DFT results

At the r2SCAN+rVV10 level, Tl2ZnTe2 (space group P42/mcm, no. 132) shows a mass per unit volume of 7.36 g/cm³, a decomposition energy ΔEd (compound minus competing phases) of 61 meV/atom and an E_coh of 2.64 eV atom⁻¹. At the the study of doping limits (r2SCAN, against HSE06's band edges) level, La2O2Te (space group I4/mmm, no. 139) shows a p-type doping limit relative to the valence band maximum of -0.29 eV and an n-type pinning energy below the CBM of -0.74 eV. At the r²SCAN level, K2ThOs4Si2P2 (space group I4/mmm, no. 139) shows a volume of 19.6 Å³ per atom. According to r²SCAN, Bi2Sn2S5 (space group Pnma) has an enthalpy of formation of -0.42 eV atom⁻¹. According to r²SCAN, the (105) surface of ZrNi3P3 (space group I4/mmm) (no spin) has a work function of 4.84 eV. At the r²SCAN level, Ca3HfSnO7 (space group Cc, no. 9) shows a K0 of 148 GPa. At the r²SCAN level, WC (space group Pm-3m) shows an enthalpy of formation of 0.69 eV atom⁻¹. Measurements on WC (simple hexagonal metal sublattice, P-6m2) find a formation enthalpy of -41 kJ/mol (298 K). At the r²SCAN level, Zr9Ga2C6 (space group C2/m, no. 12) shows a shear modulus μ of 78 GPa and a modulus of elasticity in tension of 192 GPa. At the HSE level, LiFeO2 (space group P63mc, no. 186) shows a net magnetic moment μ of 1.25 μB per atom. According to r²SCAN, the (101) BaLaCuThS5 surface (space group Fmmm, no. 69) has a valence band maximum below the vacuum level of 5.16 eV. At the r2SCAN+rVV10 level, NaGaTe2 (space group I4/mcm) shows a K0 of 27 GPa. According to the study of doping limits (r2SCAN, against HSE06's band edges), Li2CdSiTe2S2 (space group C2) has a p-type doping limit relative to the valence band maximum of 0.66 eV, an n-type pinning energy below the CBM of 1.21 eV and a min(n-type doping limit below CBM, p-type doping limit above VBM) of 0.66 eV. According to r²SCAN, Ni16TlGe15 (space group Pm, no. 6) has a mass per unit volume of 8.54 g/cm³, a decomposition energy ΔEd (compound minus competing phases) of 34 meV/atom, an E_coh of 4.43 eV atom⁻¹ and a D(EF) of 0.28 per eV per atom. At the r2SCAN+U level, a neutral V_Mn center in Mg7MnO8 (space group Fm-3m, no. 225) (manganese-rich environment) shows a formation enthalpy of 2.97 eV. At the the study of doping limits (r2SCAN, against HSE06's band edges) level, Mg3ZnO4 (space group Pm-3m) shows a p-type doping limit relative to the valence band maximum of -0.24 eV and an n-type pinning energy below the CBM of 0.81 eV. At the r2SCAN+rVV10 level, ordered Ga0.2Al0.8N (space group P21, no. 4) shows a net magnetic moment μ of 0.00 μB per atom.